First-principles data

Q: What does HISS give for a V_O defect in the vicinity of the interface between HfO2 and the Ga-terminated (001) surface of GaAs (0.1 Å into the GaAs from interface 1, the upper cation-terminated (001) face of GaAs against HfO2, total charge 0, reaction: the O vacancy + H2 → 2 H on its cations) (remark: one path at one site in one model; not checked against measurements)?
A: The EIS − E(site⁰) − E(H2, gas) is 0.41 eV and the transition-state energy, ETS, with the bare neutral site and H2 in the gas phase as the energy zero is 2.06 eV.

Task: estimate the r²SCAN+rVV10 result for an O vacancy near the interface of amorphous Al2O3 on SnO(001) (2.7 Å into the amorphous Al2O3 from interface 1, total charge 0, reaction: the O vacancy + H2 → 2 H on its cations) (remark: one path at one site in one model; not checked against measurements).
Answer: EIS − E(site⁰) − E(H2, gas) -0.09 eV and transition-state energy, ETS, with the bare neutral site and H2 in the gas phase as the energy zero 0.41 eV

Task: estimate the HSE06 result for an interface-adjacent O vacancy in the SiO2/4H-SiC(11-20) heterostructure (1.2 Å into the amorphous SiO2 from interface 1, total charge 0, reaction: Si-Si + H2 → Si-H + H-Si) (remark: one path at one site in one model; not checked against measurements).
Answer: EIS − E(site⁰) − E(H2, gas) 0.06 eV, transition-state energy, ETS, with the bare neutral site and H2 in the gas phase as the energy zero 1.66 eV and energy of the final state with respect to the neutral site plus free H2 -0.55 eV

Q: What does HSE06 give for a vacant O site near the interface of SiO2 on the (110) surface of Si0.75Ge0.25 strained to Si (0.1 Å into the Si0.75Ge0.25 from interface 1, total charge 0, reaction: Si-Si + H2 → Si-H + H-Si) (remark: one path at one site in one model; not checked against measurements)?
A: The EIS − E(site⁰) − E(H2, gas) is 0.12 eV, the transition-state energy, ETS, with the bare neutral site and H2 in the gas phase as the energy zero is 2.36 eV and the energy of the final state with respect to the neutral site plus free H2 is -0.15 eV.